First-principles data

crystal  space group  theory  result
LiC5H3O2N4·2H2O  P1  r2SCAN+rVV10  average partial charge on lithium by Bader partitioning 0.90 e; average partial charge on carbon by Bader partitioning 1.18 e; average partial charge on oxygen by Bader partitioning -1.30 e; average partial charge on nitrogen by Bader partitioning -1.33 e; average partial charge on hydrogen by Bader partitioning 0.53 e
Ce2CoIn8  P4/mmm  r²SCAN  average partial charge on cerium by Bader partitioning 1.20 e; average partial charge on cobalt by Bader partitioning -0.43 e; average partial charge on indium by Bader partitioning -0.25 e
Li3UTe4  P2/c  r2SCAN+rVV10  average partial charge on lithium by Bader partitioning 0.90 e; average partial charge on uranium by Bader partitioning 1.75 e; average partial charge on tellurium by Bader partitioning -1.11 e
K2Al2Sb2O7  P-3m1  r²SCAN  average partial charge on potassium by Bader partitioning 0.87 e; average partial charge on aluminum by Bader partitioning 2.57 e; average partial charge on antimony by Bader partitioning 1.84 e; average partial charge on oxygen by Bader partitioning -1.51 e
CuSbTe2  Pnma  r2SCAN+rVV10  average partial charge on copper by Bader partitioning 0.20 e; average partial charge on antimony by Bader partitioning 0.53 e; average partial charge on tellurium by Bader partitioning -0.37 e
Sr2CoPdAs4  Amm2  r²SCAN  average partial charge on strontium by Bader partitioning 1.43 e; average partial charge on cobalt by Bader partitioning 0.12 e; average partial charge on palladium by Bader partitioning -0.41 e; average partial charge on arsenic by Bader partitioning -0.64 e
HfRh6Ge3P  P-6m2  r²SCAN  average partial charge on hafnium by Bader partitioning 1.84 e; average partial charge on rhodium by Bader partitioning -0.41 e; average partial charge on germanium by Bader partitioning 0.23 e; average partial charge on phosphorus by Bader partitioning -0.07 e
MnSc2CrO6  P2_1/c  r2SCAN+U  average partial charge on manganese by Bader partitioning 1.81 e; average partial charge on scandium by Bader partitioning 2.10 e; average partial charge on chromium by Bader partitioning 1.87 e; average partial charge on oxygen by Bader partitioning -1.31 e
TlPuS2  R-3m  r2SCAN+rVV10  average partial charge on thallium by Bader partitioning 0.59 e; average partial charge on plutonium by Bader partitioning 1.81 e; average partial charge on sulfur by Bader partitioning -1.20 e
In6SnBi2  C2/m  r2SCAN+rVV10  average partial charge on indium by Bader partitioning 0.12 e; average partial charge on tin by Bader partitioning -0.18 e; average partial charge on bismuth by Bader partitioning -0.29 e
Ba2ScO3F  P4/nmm  r²SCAN  average partial charge on barium by Bader partitioning 1.56 e; average partial charge on scandium by Bader partitioning 2.03 e; average partial charge on oxygen by Bader partitioning -1.42 e; average partial charge on fluorine by Bader partitioning -0.88 e
BaSbSe3  P2_1/c  r2SCAN+rVV10  average partial charge on barium by Bader partitioning 1.48 e; average partial charge on antimony by Bader partitioning 0.99 e; average partial charge on selenium by Bader partitioning -0.82 e
sodium electro-sodalite (Na4Al3Si3O12)  -  r²SCAN  average partial charge on sodium by Bader partitioning 0.86 e; average partial charge on aluminum by Bader partitioning 2.58 e; average partial charge on silicon by Bader partitioning 3.33 e; average partial charge on oxygen by Bader partitioning -1.72 e
AgAl(SO4)2  C2/m  r²SCAN  average partial charge on silver by Bader partitioning 0.81 e; average partial charge on aluminum by Bader partitioning 2.63 e; average partial charge on sulfur by Bader partitioning 4.13 e; average partial charge on oxygen by Bader partitioning -1.46 e
YPoBr  Pmmn  r2SCAN+rVV10  average partial charge on yttrium by Bader partitioning 1.90 e; average partial charge on polonium by Bader partitioning -1.16 e; average partial charge on bromine by Bader partitioning -0.73 e
TiWCr4  F-43m  r²SCAN  average partial charge on titanium by Bader partitioning 1.39 e; average partial charge on tungsten by Bader partitioning -0.47 e; average partial charge on chromium by Bader partitioning -0.23 e
K5NbO4Cl2  Amm2  r²SCAN  average partial charge on potassium by Bader partitioning 0.85 e; average partial charge on niobium by Bader partitioning 2.62 e; average partial charge on oxygen by Bader partitioning -1.30 e; average partial charge on chlorine by Bader partitioning -0.84 e
Mo2Pt  C2/m  r²SCAN  average partial charge on molybdenum by Bader partitioning 0.48 e; average partial charge on platinum by Bader partitioning -0.95 e
Mn3Co4Al  I4/mmm  r²SCAN  average partial charge on manganese by Bader partitioning 0.46 e; average partial charge on cobalt by Bader partitioning -0.82 e; average partial charge on aluminum by Bader partitioning 1.90 e
Hf4C2S  R-3m  r²SCAN  average partial charge on hafnium by Bader partitioning 1.48 e; average partial charge on carbon by Bader partitioning -2.26 e; average partial charge on sulfur by Bader partitioning -1.39 e
Sc2Ga9Al  P4/mmm  r²SCAN  average partial charge on scandium by Bader partitioning 1.42 e; average partial charge on gallium by Bader partitioning -0.40 e; average partial charge on aluminum by Bader partitioning 0.74 e
HfAu4Al2  R-3m  r²SCAN  average partial charge on hafnium by Bader partitioning 1.85 e; average partial charge on gold by Bader partitioning -1.40 e; average partial charge on aluminum by Bader partitioning 1.88 e
KCd2IO6  R3  r²SCAN  average partial charge on potassium by Bader partitioning 0.85 e; average partial charge on cadmium by Bader partitioning 1.36 e; average partial charge on iodine by Bader partitioning 3.59 e; average partial charge on oxygen by Bader partitioning -1.19 e
CaScNi2Ga  Imm2  r²SCAN  average partial charge on calcium by Bader partitioning 1.27 e; average partial charge on scandium by Bader partitioning 1.48 e; average partial charge on nickel by Bader partitioning -1.06 e; average partial charge on gallium by Bader partitioning -0.65 e
Ho3CuSiSe7  P63  r²SCAN  average partial charge on holmium by Bader partitioning 1.91 e; average partial charge on copper by Bader partitioning 0.27 e; average partial charge on silicon by Bader partitioning 2.23 e; average partial charge on selenium by Bader partitioning -1.18 e
La5CoRh  P21/m  r²SCAN  average partial charge on lanthanum by Bader partitioning 0.72 e; average partial charge on cobalt by Bader partitioning -1.63 e; average partial charge on rhodium by Bader partitioning -1.96 e
Sr2FeO3Br  P4/nmm  r2SCAN+U+rVV10  average partial charge on strontium by Bader partitioning 1.58 e; average partial charge on iron by Bader partitioning 1.79 e; average partial charge on oxygen by Bader partitioning -1.39 e; average partial charge on bromine by Bader partitioning -0.78 e
Nd(HCO2)3  R3m  r²SCAN  average partial charge on neodymium by Bader partitioning 2.36 e; average partial charge on hydrogen by Bader partitioning 0.12 e; average partial charge on carbon by Bader partitioning 1.68 e; average partial charge on oxygen by Bader partitioning -1.30 e
Nb3Zn3C  Fd-3m  r²SCAN  average partial charge on niobium by Bader partitioning 1.06 e; average partial charge on zinc by Bader partitioning -0.39 e; average partial charge on carbon by Bader partitioning -1.98 e
RhZn2Al  I4/mmm  r²SCAN  average partial charge on rhodium by Bader partitioning -1.67 e; average partial charge on zinc by Bader partitioning -0.01 e; average partial charge on aluminum by Bader partitioning 1.69 e
SrLa4Y3Te8  R-3m  r2SCAN+rVV10  average partial charge on strontium by Bader partitioning 1.37 e; average partial charge on lanthanum by Bader partitioning 1.46 e; average partial charge on yttrium by Bader partitioning 1.69 e; average partial charge on tellurium by Bader partitioning -1.53 e
K7PbBi2B15O30  R32  r²SCAN  average partial charge on potassium by Bader partitioning 0.89 e; average partial charge on lead by Bader partitioning 1.50 e; average partial charge on bismuth by Bader partitioning 2.08 e; average partial charge on boron by Bader partitioning 2.41 e; average partial charge on oxygen by Bader partitioning -1.60 e